Simulation summary

Crystal & Case & Method & Remark & d(Co–H) [angstrom] & Length of the shortest cobalt–cobalt bond [angstrom] & Largest bond length d(Co–Co) [angstrom] & Substrate–adsorbate bond distance d(Co–Si) [angstrom] \\
\hline
Co(0001) (clean surface) & surface Co atom (bonded to H and 9 Co, and to Si of the adsorbate; 0.1 Å above the adsorbate-free surface's top heavy atom; one of 3 alike) beside the adsorbed product of the step SiH2* → SiH* + H* (earlier: SiH4 dissociates at its bond to H, then the fragment gives H to the face), surface coverage 1.19 nm⁻² & r2SCAN+rVV10 & the product may have lower forms & 1.67 & 2.45 & 2.53 & 2.21 \\